Calculated properties

RPBE gives Ge at the (11-22)[1-100] symmetric tilt grain boundary in hcp Ru (one solute atom per 0.95 nm²) (remark: the same calculation in r2SCAN missed its lab check) an energy change on moving the solute from a substitutional site in bulk Ru to the most stable segregation site of -0.34 eV.